At the hybrid DFT (HSE06) level, a 2D slab of CuI (P3m1, #156) (1L) shows an ionization potential (IP) of 5.58 eV. Experimentally, CuI (F-43m) has an ionisation energy of 6 eV (photoemission threshold).